Simulation summary

r²SCAN gives SrRhBi in No. 14 a root-mean-square Fermi velocity of 3.88 10⁵ m/s, a plasma frequency along a of 2.27 eV, a plasma frequency along b of 1.95 eV and a plasma frequency along c of 1.83 eV.

r²SCAN gives HoNiAl4 in No. 63 a root-mean-square Fermi velocity of 6.17 10⁵ m/s, a plasma frequency along a of 5.22 eV, a plasma frequency along b of 2.91 eV and a plasma frequency along c of 4.82 eV.